Simulation summary

Task: estimate the r²SCAN+rVV10 result for C15H17CuN5O (P21).
Answer: depth of the other spin channel's band edge below the valence band maximum 0.47 eV and fully spin-polarised energy range at the bottom of the conduction band 0.38 eV

Task: estimate the r²SCAN result for Y4ScAg5 (P4/mmm).
Answer: imaginary part of the dielectric constant due to interband transitions at 3 eV 6.2 and imaginary part of the dielectric constant due to interband transitions at 5 eV 5.6

Q: What does r²SCAN give for CaNbRh2 (P4/mmm)?
A: The density of states at the Fermi level is 0.80 per eV per atom.

Task: estimate the r²SCAN+rVV10 shifted to the HSE06 gap result for Cs2InCmI6 (Fm-3m).
Answer: 589 nm absorption coefficient due to k-conserving transitions 0.00 per μm and η_max of an ideal 0.5 μm thick solar cell (direct transitions only) 5.9 %